First-principles data

[r2SCAN+D3(BJ)-ATM] InCd2KTe3Se (Cm) (remark: doubtful: the cell and its end members may not have kept one structure): energy of mixing ΔE_mix (reference states: KCd2InSe4 and KCd2InTe4, both in space group I-42m) = -3.868 meV atom⁻¹
[r²SCAN] Tl2SCl4IBr (I4mm): E_form = -0.61 eV atom⁻¹
[rVV10] Bi2MgTe4 (R-3m), applied [0001]–[1-100] shear of +3.6%: min. optical phonon freq. at Γ (imag. as negative) = 25.93 cm⁻¹
[HSE03] Au2Ni4MnMgN2 (I4/mmm), biaxial ε_∥ = -3%, (100) plane (remark: not the ground state): calculated energy band gap = 0.00 eV
[r²SCAN] Hg7ZnSSe7 (P3m1): E_form = -0.31 eV atom⁻¹
[PBE0] Bi2CdBa2 (Cmc21): calculated energy band gap = 0.97 eV
[GAM] CsAsSTe (R3m): average volume per atom = 33.2 Å3/atom
[HSE06] Zn3HgS2Se2 (Pm), under uniaxial strain of +1% in the [100] direction: lattice parameter along the a axis = 6.642 angstrom, lattice constant b = 3.994 angstrom, lattice constant c = 6.957 angstrom, crystallographic density D_x = 5.567 g/cm^3, average nearest-neighbour interatomic distance = 2.408 angstrom, shortest Zn–X distance (X in the first shell) = 2.344 angstrom
[LAK] Cu2Nb3 (I4/mmm), same cell size and shape as V3Cu2: density of states within about 0.2 eV of the Fermi energy = 0.550 states/eV per atom
[HSE06] GaIn2Co3Sc6 (Cmmm) (remark: doubtful): average volume per atom = 19.0 Å3/atom
[LAK] GaAlMg2Li2O6 (C2): calculated E_g^dir = 5.359 eV
[optB88-vdW] Sc3Pd2Ni (P4/mmm), -2% uniaxial strain along [110] (remark: doubtful): strain energy per atom = 2.185 meV atom⁻¹
[v2-sregTM] strontium tellurate (P2/c): calculated energy band gap = 2.12 eV
[HSE06] PtNiRh10 (I4/mmm) (remark: doubtful): average volume per atom = 13.6 Å3/atom
[r²SCAN] ordered In0.75Al0.25 (Cmmm): crystallographic density D_x = 6.433 g/cm^3, average nearest-neighbour interatomic distance = 3.206 angstrom, lattice parameter along the a axis = 6.644 angstrom, lattice constant b = 8.780 angstrom, lattice constant c = 3.288 angstrom, In-site bond length averaged over the 12 nearest neighbours = 3.239 angstrom
[LAK] HgSn3Te3Se (Amm2): density of states within about 0.2 eV of the Fermi energy = 0.066 states/eV per atom
[PBEsol] HgZnS2 (P3m1): bulk modulus B_0 = 66 GPa
[PBEsol] chalcopyrite silver aluminum selenide, under uniaxial strain of +1% in the [001] direction: strain energy per atom = 0.227 meV atom⁻¹, uniaxial stress (+ tensile, − compressive) = 0.307 GPa
[MS1] SnMg4Se5 (Immm): average volume per atom = 22.1 Å3/atom
[HSE06] NiSrF6 (R-3m), under an applied pressure of 12 GPa: calculated E_g^dir = 4.058 eV
[WC] SrBa3Ge2Te8 (Pm): E_form = -1.06 eV atom⁻¹
[HSE06] NbVFe (Imma), -2.4% biaxial strain in the (010) plane: average volume per atom = 13.1 Å3/atom
[r2SCAN+rVV10] Sr2N2Cl (C2/c), biaxial ε_∥ = -3%, (001) plane: density of states within about 0.2 eV of the Fermi energy = 0.409 states/eV per atom, strain energy per atom = 11.95 meV atom⁻¹, avg. in-plane stress (+ = tension) = -3.555 GPa
[PET-OMAD-S+D3(BJ) (machine-learned potential)] Ag2HgSnSe3S (Cm): maximum zone-centre phonon frequency ω_max of the modelled cell = 322.1 cm⁻¹, energy of mixing ΔE_mix (reference states: Ag2HgSnS4 and Ag2HgSnSe4, both in space group I-42m) = -0.609 meV atom⁻¹